- alpha-quartz SiO2 (P3221), Mg on Si's site next to N on O's site, charge +2, spin 1/2, about C1 symmetry, nucleus: O with 2 Si at 1.60 to 1.63 Å, 3.7 Å from the atom with the most spin: DFT-HSE06 ¹⁷O HFC principal value A_ii (lowest in magnitude) -1.65 MHz, intermediate-magnitude principal value of the ¹⁷O hyperfine tensor -1.71 MHz, oxygen-17 hyperfine interaction tensor eigenvalue farthest from zero -3.03 MHz, A_iso^core(¹⁷O) 0.10 MHz